Calculated properties

Crystal  Case  Method  Remark  Passivation reaction energy (negative = exothermic) with F2 and O2 molecules as reservoirs, EF at mid-gap of Si [eV]
O dangling bond (backed by one Si) with F in place of the O near the interface of SiO2 on Si(001) (model 2)  3.8 Å into the amorphous SiO2 from interface 2  HISS  one site in one model; its depth differs with its charge; not checked against measurements  -3.11